formula  space group  system  method  remark  result
orthorhombic PbAl$_{2}$O$_{4}$ (010)  Ama2  top layer Pb, then 2 O, from the bulk band edges  HSE06 hybrid DFT  -  ionization potential (IP) 6.66 eV
orthorhombic YFe$_{6}$Ga$_{6}$ (011)  Immm  top layer 2 Fe, then 2 Ga  r2SCAN meta-GGA  -  WF 3.98 eV
rhombohedral BeB$_{12}$C$_{2}$ (10$\bar{1}$4)  R$\bar{3}$m  top layer half a plane of Be, then 3 B, from the bulk band edges  r2SCAN meta-GGA  -  EA 4.96 eV
trigonal SiC  P3m1  boron substitutional on silicon, Wyckoff position 1b at (1/3, 2/3, 0.2)  r2SCAN with HSE06 band edges  further charges may be stable  number of unpaired electrons in the 0 charge state 1; number of unpaired electrons in the -1 charge state 0.00
chalcopyrite InGaSb$_{2}$ (101)  -  top layer half a plane of Sb, then In, from the bulk band edges  HSE06 hybrid DFT  -  ionization potential (IP) 4.61 eV
LuGa2  Imma  (001) surface, ending in Lu over 2 Ga  r2SCAN meta-GGA  -  displacement of surface lutetium atoms away from the middle of the slab -0.23 Å
monoclinic SrPdPtBi$_{2}$ (010)  P2$_{1}$/m  top layer SrPdPtBi$_{2}$, then SrPdPtBi$_{2}$  r2SCAN+rVV10  -  E$_{surf}$ 0.81 J m-2
θ-Al$_{2}$O$_{3}$  -  defect pair of a hafnium substitutional on aluminum and a silicon substitutional on aluminum  r2SCAN meta-GGA  -  E$_{bind}$ for (Hf$_{\mathrm{Al}}$–Si$_{\mathrm{Al}}$)$^{+2}$ formed from Hf$_{\mathrm{Al}}^{+1}$ + Si$_{\mathrm{Al}}^{+1}$ (positive if bound) -0.42 eV; E$_{bind}$ for (Hf$_{\mathrm{Al}}$–Si$_{\mathrm{Al}}$)$^{0}$ formed from Hf$_{\mathrm{Al}}^{-1}$ + Si$_{\mathrm{Al}}^{+1}$ (positive if bound) 1.29 eV; E$_{bind}$ for (Hf$_{\mathrm{Al}}$–Si$_{\mathrm{Al}}$)$^{-1}$ formed from Hf$_{\mathrm{Al}}^{-1}$ + Si$_{\mathrm{Al}}^{0}$ (positive if bound) 1.45 eV; E$_{bind}$ for (Hf$_{\mathrm{Al}}$–Si$_{\mathrm{Al}}$)$^{-2}$ formed from Hf$_{\mathrm{Al}}^{-1}$ + Si$_{\mathrm{Al}}^{-1}$ (positive if bound) 1.32 eV
BaMg2P2  P-3m1  interstitial P  HSE06 hybrid DFT  further charges may be stable  E(+1/+3) - E$_{VBM}$ 0.52 eV; E$_{CBM}$ - E(+1/+3) 1.27 eV; E(−1/+1) - E$_{VBM}$ 1.14 eV; E$_{CBM}$ - E(−1/+1) 0.64 eV
tetragonal BaLa$_{2}$ZnO$_{5}$ (101)  I4/mcm  top layer half a plane of O, then La  r2SCAN meta-GGA  -  computed surface bandgap E$_{g}$ 3.32 eV
Cu$_{2}$ZnSi$_{0.375}$Ge$_{0.625}$S$_{4}$  Pmn2$_{1}$  configurationally random alloy  r2SCAN meta-GGA  -  average volume per atom 18.3 Å³ per atom
cubic CdZn$_{3}$Se$_{4}$  P$\bar{4}$3m  lithium substitutional on cadmium  r2SCAN with HSE06 band edges  further charges may be stable  PL band width W(300 K) for electron capture by the 0 state 0.37 eV
rhombohedral TlYTe$_{2}$ (01$\bar{1}$2)  R$\bar{3}$m  top layer Te, then TlY, from the bulk band edges  r2SCAN+rVV10  -  ionization potential (IP) 4.88 eV
ZrSiO4  I41/amd  B migration by the interstitial mechanism, zircon-type, charge +3  r2SCAN meta-GGA  -  migration energy (E$_{m}$) parallel to [0 0 1] 0.53 eV; upper limit of the migration energy for three-dimensional diffusion 2.54 eV
orthorhombic BiSbSe$_{3}$  -  terbium substitutional on bismuth  HSE06 hybrid DFT  4f levels left out  E(0/+2) - E$_{VBM}$ 0.53 eV; E$_{CBM}$ - E(0/+2) 0.81 eV
orthorhombic SrMnO$_{3}$ (001)  C222$_{1}$  top layer SrO, then O and Mn, from the bulk band edges  r2SCAN+U  -  EA 2.21 eV